Q: What does PBEsol ΔSCF on r²SCAN+rVV10 geometries give for a surface Zn atom (bonded to 4 O; 1.3 Å below the adsorbate-free surface's top heavy atom; one of 3 alike) beside reacted GaMe3 (split into C2H6Ga (on O) and CH3 (on Zn)) on hydroxylated wurtzite ZnO(0001) surface with 5.6 OH per nm² in bridge sites (surface coverage 0.92 nm⁻²) (remark: its lab check passed, but had no case like this; the slab has an unscreened polarization field; the slab's own field lowers the top's lines by roughly 0.2 eV against the substrate's; its calibration, in a metal, may not carry over; other products may be lower)?
A: The Zn 2p3/2 XPS binding energy referred to the vacuum level of the surface before adsorption and calibrated to a single measured peak is 1024.65 eV.

Task: estimate the r²SCAN ΔSCF on r²SCAN+rVV10 geometries result for a surface Zn atom (bonded to 3 O, and to O of the adsorbate; 1.6 Å below the adsorbate-free surface's top heavy atom) beside intact adsorbed W(CO)6 on clean surface of InGaZnO4 in the amorphous phase (surface coverage 0.86 nm⁻²) (remark: its lab check passed, but had no case like this; one small patch, and a learned potential made the glass; its calibration, in a metal, may not carry over; a bond of the surface opens).
Answer: Zn 2p3/2 XPS binding energy referred to the vacuum level of the surface before adsorption and calibrated to a single measured peak 1027.46 eV